crystal, symmetry, system, theory, remark, result
polar orthorhombic (Pca21) ZrO2 with Sr on 3.12% of the cation sites and compensating vacancies on 1.56% of the O sites, -, "clamped to the polar phase's (111) plane at +1% biaxial strain, in its own lowest orientation, one quasi-random Zr31SrO63 cell", DFT (r2SCAN), not checked against measurements, "pseudocubic short-axis length 5.097 Å; median of the three pseudocubic lattice parameters 5.136 Å; max(apc, bpc, cpc) 5.320 Å"
monoclinic InGaZnO4, "P2/m, monoclinic", "Zn-Sn pair (Zn_Ga–Sn_In), chemically ordered cations, lowest-energy relaxed structure in each charge state", hybrid DFT (HSE06), the supercell may bias an open shell's anisotropy; not checked against measurements, "strain derivative of the defect formation energy, dE_f/dε, for biaxial tension in the (001) plane, q = +1, EF at the VBM 71 meV/%; linear coefficient of E_f(ε) for uniaxial stress in the [100] direction, ε > 0 in tension, charge state +1, εF at the VBM 13 meV/%"